First-principles data

When a Si atom (bonded to 3 O at 1.61 to 1.64 Å and 1 Si at 2.57 Å; 1.3 Å from the defect's centre; 4.9 Å into the amorphous SiO2 from the interface at the Si face (0001) of 4H-SiC) at an O vacancy (charge 0; 4.6 Å into the amorphous SiO2 from the interface at the Si face (0001) of 4H-SiC) in a stack of 4H-SiC with a nitrided SiO2 dielectric on its polar faces is calculated with r2SCAN ΔSCF on HSE06 geometries (remark: atoms' shifts narrowly missed their lab check; one small model of the interface; the frozen core made Si's shifts 12% too large in test molecules; includes this model's interface dipole), the Si 2p XPS chemical shift from the mean binding energy in the defect-free 4H-SiC interior is 2.13 eV.
When a Si atom (bonded to 3 O at 1.61 to 1.66 Å and 1 Si at 2.55 Å; 1.4 Å from the defect's centre; 2.8 Å into the amorphous SiO2 from the interface) at an O vacancy (charge 0; 3.8 Å into the amorphous SiO2 from the interface) in a stack of SiO2/Si(111) stack is calculated with PBEsol ΔSCF on HSE06 geometries (remark: atoms' shifts narrowly missed their lab check; one small model of the interface; the frozen core made Si's shifts 12% too large in test molecules), the Si 2p core-level shift relative to the same atom in the defect-free structure is -0.51 eV, the Si 2p core-level shift in the initial-state approximation, with respect to the same atom in the absence of the defect is 0.04 eV and the Si 2p chemical shift due to final-state effects, relative to the same atom in the defect-free system is -0.55 eV.
When Ir on Si's site in diamond cubic Si (space group Fd-3m) (charge +1, atom: Si with 1 Ir at 2.33 Å and 3 Si at 2.38 Å, 2.3 Å from the defect) is calculated with r2SCAN ΔSCF (remark: such values missed their lab check; one k-point can split like atoms by about 0.3 eV; the frozen core may make Si's shifts 10 to 20% too large), the Si 2p XPS chemical shift relative to the defect-free host is 0.41 eV, the Si 2p BE shift due to initial-state effects, relative to the perfect lattice is 0.48 eV and the final-state relaxation contribution to the Si 2p BE shift from the perfect-lattice value is -0.07 eV.
We ran PBEsol ΔSCF on HSE06 geometries on a Si atom (bonded to 4 O at 1.59 to 1.69 Å; 5.5 Å from the defect's centre; 1.2 Å into the amorphous SiO2 from the interface) at interstitial H (charge +1; 0.4 Å into the amorphous SiO2 from the interface) in a stack of monoclinic-phase (001) HfO2 on top of a-SiO2 (remark: atoms' shifts narrowly missed their lab check; one small model of the interface; the frozen core made Si's shifts 12% too large in test molecules) and found that its silicon 2p binding energy minus its average over the interior of the amorphous SiO2 lacking the defect is 0.01 eV, its initial-state contribution to the Si 2p core-level shift relative to the mean line position inside defect-free amorphous SiO2 is 0.42 eV and its core-hole relaxation contribution to the Si 2p chemical shift vs. the defect-free a-SiO2 interior average is -0.41 eV.